First-principles data

- Zr6ScGa2C3 [#12]: DFT-r2SCAN ⟨d⟩ from the C site to its 6 NNs 2.300 Å